Computed values

A slab model of the (111) surface of silver oxide Ag2O (~8 Å thick) was studied in optB86b-vdW, where its calculated bandgap equals 0.6 eV. Cl substituting for O (ClO) in cubic BaSnO3 (1-in-24 replacement) was studied in LDA, where its calculated width of the largest electronic gap close to E_F equals 0.911 eV and its calculated energy separation between the highest filled and lowest empty states equals 0.000 eV. When undoped BaSnO3 (perovskite, Pm-3m) is measured, the band gap is 3.1 eV. Within rev-vdW-DF2, the (1 0 0) face of tetragonal HfO2 (slab thickness = 3.6 Å) is found to have a calculated bandgap of 3.8 eV. In the lab, bulk HfO2 (phase not stated) shows a band gap of 5.65 eV (indirect). Hg substituting for Al (site 1 of 3) in LuAl3O6 [R3] (1 in 12) was studied in PBE+D3(BJ), where its net spin magnetic moment per cell equals 1 μB and its largest local spin magnetic moment μ_spin equals 0.159 μB. Within PBE, the (1 1 0) face of cubic double perovskite Ba2YNbO6 (slab thickness = 12.0 Å) is found to have an E_vac − E_CBM of 2.7 eV. The (1 1 0) face of B1 ScN (slab thickness = 11.1 Å) was studied in PBE (remark: doubtful: it includes the strain energy of another functional's geometry), where its surface formation energy equals 2.7 J/m2. Within PBE, rock-salt ScP [Fm-3m] is found to have a unit cell dimension a of 5.315 Å. Experiment gives it a = 5.309 Å (NaCl type, 298 K). Within WC, the (11-20) face of Li-Mg-Au-Ga compound Li4Mg2AuGa [No. 160] (slab thickness = 11.5 Å) (remark: doubtful) is found to have an electronic density of states near the Fermi level (within about 0.2 eV) of 0.375 states/eV per atom. Within HSE06@PBE, a two-dimensional crystal of BiSbSeTe2 [No. 12] (layer count 2) is found to have an ionization energy of 5.0 eV. Within PBE, α-GeTe [No. 160] is found to have a calculated bandgap of 0.6 eV. When it is measured, the optical gap is 0.8 eV (crystalline, approximate absorption edge, probably Burstein-shifted above the true gap). A neutral As vacancy (VAs) (site 5 of 5) in Ga5AlPAs5 [No. 6] (supercell size: 24 atoms) was studied in PBEsol (remark: doubtful), where its net spin magnetic moment per cell equals 0.225 μB and its largest local spin magnetic moment μ_spin equals 0.052 μB. Within PBEsol, La substituting for Ba in rhombohedral BaTiO3 [R3m] (25% La) is found to have a unit cell dimension a of 5.605 Å, a c lattice constant of 6.865 Å, a mean dopant–neighbour distance over the 12 closest atoms of 2.744 Å and a change in cell volume per atom of -3.117 %. Within PET-OMAD-S+D3(BJ) (machine-learned potential), CsRbPdBrCl5 [No. 44] is found to have an average volume per atom of 26 Å³ per atom. A (001) film of CoCu2 (about 11 Å thick, with Ag for the outermost Cu) was studied in BLYP, where its net magnetic moment μ equals 0.5 μB per atom. Within r2SCAN, Li6VBr8 [Fm-3m] is found to have a ΔH_f of -1.8 eV atom⁻¹. Within HSE06, a two-dimensional crystal of Sn3S2Se4 (remark: doubtful) is found to have an ionization energy of 6.7 eV. Within PBEsol, a neutral Zr-on-W antisite defect (ZrW) in MgCu2-type ZrW2 (supercell size: 24 atoms) is found to have an electronic density of states near the Fermi level (within about 0.4 eV) of 0.577 states/eV per atom. Within PBE, the (0 1 0) face of tantalum niobium oxide TaNbO5 [No. 8] (slab thickness = 7.7 Å) is found to have an ionization energy of 6.4 eV. Within PBE, the (1 1 0) face of ordered Mg0.6Zn0.4O [No. 139] (slab thickness = 4.3 Å) is found to have an E_vac − E_CBM of 3.0 eV. Within HSEsol, the (0 1 0) face of B3SbAs2 [No. 44] (slab thickness = 20.9 Å) is found to have an ionization energy of 5.2 eV. The (100) surface of AgAl6 [C2/m] (8.7 Å film) was studied in MACE-MPA-0 (machine-learned potential), where its surface formation energy equals 0.9 J/m2. Within LDA, the (0 1 0) face of B3N2P [No. 8] (slab thickness = 8.0 Å) (remark: doubtful: it includes the strain energy of another functional's geometry) is found to have a surface formation energy of 1.9 J/m2. Within rev-vdW-DF2, a two-dimensional crystal of GeSnSTe [No. 38] (layer count 2) is found to have an average distance from each atom to its closest neighbor of 2.658 Å, a vertical distance between the top and bottom atoms of 8.912 Å and an avg. interlayer spacing of 5.950 Å. A two-dimensional crystal of ordered Ta0.5Nb0.5S2 was studied in PBEsol, where its vacuum work function equals 6.0 eV.